Computed values

| Formula | Case | Functional | Remark | Result |
|---|---|---|---|---|
| a 3-atom Sb cluster on TiN(111), with a full layer of F in the places of the next N | lowest form found, unreacted with the surface | r²SCAN+rVV10 | this method missed its lab check; rests on an intact structure that is metastable against reacting with the surface; an idealized termination | Eb = [n E_adatom/slab − E_cluster/slab − (n − 1) E_slab]/n 1.72 eV; detachment energy of one atom to an isolated adatom 2.36 eV |
| Bi_2 on clean β-Si3N4(0001) | lowest form found, unreacted with the surface | HSE06+D3(BJ)//r²SCAN+rVV10 | the same calculation in r2SCAN+rVV10 missed its lab check; the surface is metastable, as it has a lower form | Eb = [n E_adatom/slab − E_cluster/slab − (n − 1) E_slab]/n 0.67 eV; detachment energy of one atom to an isolated adatom 1.34 eV; binding energy per atom relative to free atoms (positive = bound) 3.71 eV |